DFT results

r2SCAN+rVV10 predicts that SnScBiO5 [No. 14] has a magnetic moment per atom of 0.00 μ_B/atom. r2SCAN+U predicts that CoZnO2 [No. 115] has a G-modulus of 39 GPa and a modulus of elasticity of 108 GPa. DFT (PBEsol) gives Ti9Mn9Al2 [P42/m] a largest local moment of 1.06 μB, a spontaneous magnetization of 0.27 T, a modulus of the electron spin polarization P(E_F) of 52 % and an E(lowest non-FM order) − E(FM) of 8 meV per magnetic atom. DFT (r2SCAN) gives Ta4N [No. 14] a mass density of 15.78 g cm⁻³, a formation energy with respect to competing phases of 10 meV per atom, a cohesive energy of 7.94 eV atom⁻¹ and a DOS at the Fermi level of 0.40 per eV per atom. r2SCAN+U predicts that AlMnF7 [No. 20] has a mass density of 3.69 g cm⁻³ and a formation energy with respect to competing phases of 41 meV per atom. the RPA on the spins' coupling (on r2SCAN+U's orbitals) predicts that VMg2O3 [No. 72] has a FM stabilisation energy in the random-phase approximation (RPA) of -213 meV per magnetic atom. DFT (r2SCAN) gives Si3B22C4 [No. 8] a mass density of 2.58 g cm⁻³, a formation energy with respect to competing phases of 65 meV per atom and a cohesive energy of 6.27 eV atom⁻¹. r2SCAN+rVV10 predicts that zinc-blende InSb [No. 216] has a G-modulus of 22 GPa and a modulus of elasticity of 58 GPa. As measured, it has a shear modulus of 24.2 GPa (zincblende, isotropic polycrystal average) and a Young's modulus of 61.9 GPa (zincblende, isotropic polycrystal average).